First-principles data

[DFT-r2SCAN] BaLa8Ir4 (110) in C2/m, #12, 12.3 Å film (remark: doubtful: it includes the strain energy of another functional's geometry): specific surface energy = 0.85 J/m²
[vdW-DF-cx] AuAgCuIn3 in C2/m, (110) surface, 14.1 Å film: vacuum work function = 4.09 eV
[r2SCAN+rVV10] Cr3Al in Pm-3n, #223: electronic density of states near the Fermi level (within about 0.4 eV) = 0.643 states/eV per atom
[SevenNet-l3i5 (machine-learned potential)] Hf2Zr2Co2In5 in P2/m, neutral Zr vacancy, 33-atom cell, from the pure elements: formation enthalpy = 1.96 eV
[DFT-PBEsol] beta-MoB2, substitutional Ru impurity at the Mo site (Ru_Mo), 1 in 8: substitution energy E_sub = 1.17 eV
[DFT-r2SCAN] Ga3Al5P7As in R3m, #160: lattice parameter along the a axis = 3.885 angstrom, cell parameter along the c axis = 76.14 angstrom
[DFT-HSE06] SrAg2S2 (0001) in P-3m1, #164, 6.9 Å film: conduction band minimum below the vacuum level = 2.98 eV
[DFT-HSE06] Ge3Si2C (11-20) in P3m1, #156, 9.2 Å film: ionization potential (IP) = 4.65 eV
[DFT-r2SCAN] Mo2Sb3 in C2/m, (100) surface, 17.8 Å film: vacuum work function = 4.94 eV
[DFT-PBEsol] Ta4Nb5 (10-10) in P-3m1, #164, 16.1 Å film: vacuum work function = 3.95 eV
[DFT-PBEsol] hexagonal GdH3 in P-3c1, #165, neutral vacancy on the H sublattice (V_H) (5-fold site), 24-atom cell: electronic density of states near the Fermi level (within about 0.4 eV) = 0.246 states/eV per atom, total spin moment ms of the cell = 42.63 μB, maximum site-projected spin moment = 6.859 μB
[r2SCAN+rVV10] Mn3Fe3Ge2 in P-6m2, #187, neutral B at an interstitial site (B_i), 24-atom cell, from the pure elements (remark: doubtful: it includes the strain energy of another functional's geometry): formation enthalpy = 0.12 eV
[HISS] tetragonal BaMoO4 (001), 9.5 Å film (remark: doubtful: it includes the strain energy of another functional's geometry): specific surface energy = 0.39 J/m²
[MS1] IrRhGe4 in Fddd, #70, substitutional Al impurity at the Ge site (Al_Ge), 1 in 16: electronic density of states near the Fermi level (within about 0.4 eV) = 0.417 states/eV per atom
[DFT-r2SCAN] Sn7Ge2Si7 in P2, #3, neutral Sn-on-Ge antisite (Sn_Ge), 32-atom cell: average outward displacement of the defect's nearest neighbors = 0.134 angstrom, max. displacement of host atoms = 0.143 angstrom
[HLE16] 16H polytype of CdI2 in P63mc, sheet, 1 layer: theoretical band gap Eg = 3.32 eV; vs experiment: bulk CdI2 (phase not stated): band gap = 3.5 eV
[DFT (LDA)] Zr6BI12 in R-3, #148: electronic density of states near the Fermi level (within about 0.4 eV) = 0.193 states/eV per atom
[SG4] Sr4Mg3Zn2 in C2/m, #12: electronic density of states near the Fermi level (within about 0.2 eV) = 0.837 states/eV per atom
[DFT-HSE06] LaPdGaAl in R3m, (11-20) surface, 4.2 Å film: theoretical band gap Eg = 0.00 eV
[r2SCAN+rVV10] Ti2PdIn in P4/mmm, #123, substitutional Ni impurity at the Pd site (Ni_Pd), 1 in 8: electronic density of states near the Fermi level (within about 0.4 eV) = 1.100 states/eV per atom
[rVV10] Zr2RuRh in Amm2 (remark: doubtful: it includes the strain energy of another functional's geometry): formation enthalpy = -0.67 eV atom⁻¹
[PET-OMat-S (machine-learned potential)] BaAu2SnSe2S2 in C2, #5: formation enthalpy = -0.74 eV atom⁻¹
[BLYP] Zr5SeO7 in R3m (remark: doubtful: it includes the strain energy of another functional's geometry): energy relative to the composition-weighted average of Zr5O8 and Zr5Se8 in their R-3m forms = 74.28 meV atom⁻¹
[SCAN] KLiMgO2 in C2/m, neutral O vacancy (5-fold site), 30-atom cell: theoretical max. energy gap near EF = 2.362 eV, theoretical highest occupied to lowest unoccupied eigenvalue gap = 1.866 eV